Task: estimate the PET-OMat, anharmonic (SCPH), on a structure that the potential relaxed and DFT didn't result for In₂Ge₂O₇ [C2/m] (temperature: 300).
Answer: minimum static SCPH frequency in the supercell at 300 K with a machine-learning interatomic potential 32 1/cm, lowest static phonon frequency among unit-cell-doubling modes at 300 K from SCPH using a machine-learning interatomic potential 32 1/cm, static ω(Γ) of the lowest optical mode, if IR-active, at T = 300 K (SCPH, MLIP) 58 1/cm, SCPH anharmonicity parameter σ at T = 300 K with quantum nuclear motion, using a machine-learning interatomic potential 0.242, vibrational contribution to the free energy at 300 K by SCPH with a machine-learned force field (MLFF) 33.6 meV atom⁻¹ and minimum T with no imaginary phonon modes (SCPH + MLIP) 160 K

Task: estimate the vdW-DF-cx result for Sn₂La₄I₃ [P3̄m1].
Answer: calculated band gap Eg 0.0 eV

Q: What does r²SCAN give for BeSr₂O₃ [Cmce]?
A: The ρ is 4.85 g/cm^3, the ΔE vs. competing phases is 16 meV atom⁻¹ and the cohesive energy of the solid is 5.61 eV per atom.

Task: estimate the r²SCAN result for ScBC [Cmcm].
Answer: bulk modulus B0 155 GPa

Q: What does r²SCAN give for TiTa3B4 [Pmm2]?
A: The enthalpy of formation is -0.9 eV per atom.

Q: What does r2SCAN+rVV10 give for ScTeSe [Cmcm]?
A: The ρ is 5.26 g/cm^3, the ΔE vs. competing phases is 68 meV atom⁻¹, the cohesive energy of the solid is 4.57 eV per atom and the DOS at the Fermi level is 0.20 per eV per atom.

Q: What does Boltzmann equation in r2SCAN+U give for perovskite CrYO₃ (remark: without scattering by spins)?
A: The ratio of κph along the most conductive direction to that along the least conductive (300 K, Boltzmann equation, r²SCAN+U) is 1.02, the lowest directional κL at 300 K (r2SCAN+U, phonon BTE) is 9.49 W/mK and the average κ_lat (r2SCAN+U, 300 K) is 9.58 W/mK.

Q: What does r²SCAN give for ordered Hf₀.₅Ti₀.₅O₂ [P2/c] (NM calculation)?
A: The ρ is 7.26 g/cm^3 and the cohesive energy of the solid is 7.28 eV per atom.
When Hf0.5Ti0.5O2 (Pbcn) is measured, the density is 7.21 g/cm³.

Q: What does r2SCAN+rVV10 give for NbI₂Cl₂ [Immm]?
A: The enthalpy of formation is -1.1 eV per atom.

Task: estimate the HSE result for monoclinic Cu₂GeS₃.
Answer: maximum directional lattice thermal conductivity κ_lat at T = 300 K (BTE with HSE06 force constants) 4.45 W/mK

Q: What does r²SCAN give for Zr₃Se₄ [Cmmm]?
A: The root-mean-square band velocity at EF is 5.32 10⁵ m/s, the a-axis plasma frequency is 3.93 eV, the intraband plasma frequency for b-axis polarisation is 3.77 eV and the c-axis plasma frequency is 5.20 eV.

Q: What does harmonic phonons in HSE06 (as a correction to r2SCAN's) give for YLi₅S₄ [P2/m] (element: Li)?
A: The minimum Γ-point optical mode frequency with the HSE06 hybrid functional (imaginary modes negative) is 97 1/cm, the HSE06 highest zone-center phonon frequency without the non-analytical correction is 439 1/cm, the lowest phonon frequency at cell-doubling wavevectors (HSE06, negative if imaginary) is 46 1/cm, the HSE06 imaginary soft-mode frequency (most negative value, 0 if none) is 0 1/cm, the upper limit of the phonon spectrum calculated with HSE06 is 488 1/cm and the ⟨ωph⟩ (HSE06) is 257 1/cm.

Q: What does HSE give for Al₂CTe [I4̄2d]?
A: The calculated minimum vertical gap between the valence and conduction bands is 1.37 eV, the calculated E_gap with SO coupling is 1.24 eV, the ρ is 4.34 g/cm^3 and the ΔE vs. competing phases is 99 meV atom⁻¹.

Task: estimate the r²SCAN result for a (130)-oriented CdLuCsTe₃ surface [Cmcm].
Answer: E_surf 0.3 J/m2

Q: What does r²SCAN give for cubic SrSnO3 [Pm-3m]?
A: The clamped-ion permittivity ε∞ computed with the r2SCAN functional is 3.87.

Task: estimate the r2SCAN+U with independent particles and r2SCAN+U's gap, where absorption reaches 1 per μm result for WMnCa₂O₆ [P2₁/c].
Answer: E(α = 1 μm⁻¹) 2.37 eV

Q: What does r²SCAN give for HfScNaO₄ [Pmc2₁]?
A: The magnetic moment per atom is 0.0 μB/atom.

Q: What does HSE give for SrGeTeO₆ [P312]?
A: The maximum directional lattice thermal conductivity κ_lat at T = 300 K (BTE with HSE06 force constants) is 12.45 W/mK.

Task: estimate the r²SCAN result for BiGdTe [P4/nmm].
Answer: site magnetic moment (max.) 7.09 μ_B, Js 0.00 T, modulus of the electron spin polarization P(EF) 0.00 % and min(E_non-FM) − EFM -7 meV per magnetic atom

Q: What does r²SCAN give for a (001)-oriented Cu₃Zr₄ surface [I4/mmm]?
A: The E_vac − EF is 4.0 eV.

Task: estimate the an independent-particle absorption spectrum (r2SCAN, shifted to HSE06's gap) result for Y₂Te₃ [Fddd].
Answer: calculated energy of the absorption threshold above the fundamental gap 0.85 eV

Q: What does r²SCAN give for the (010) surface of Fe2Ni5 [C2/c]?
A: The E_vac − EF is 4.7 eV.

Task: estimate the HSE result for AlSiCN [P3m1].
Answer: calculated minimum vertical gap between the valence and conduction bands 5.41 eV, ρ 3.25 g/cm^3 and ΔE vs. competing phases 35 meV atom⁻¹

Q: What does r²SCAN give for SnAg₃As₇ [P2₁/m]?
A: The ρ is 6.25 g/cm^3, the ΔE vs. competing phases is 0 meV atom⁻¹ and the cohesive energy of the solid is 2.91 eV per atom.